r²SCAN+rVV10 gives vacancy-ordered double perovskite Cs$_2$HfI$_6$ a lowest optical vibration of 19 cm⁻¹ and a highest vibration at Γ, with the longitudinal shift of 172 cm⁻¹.
r²SCAN+rVV10 gives beta-Br$_2$Sr (Fm$\bar{3}$m) a lowest optical vibration of 111 cm⁻¹ and a top vibration frequency of 173 cm⁻¹.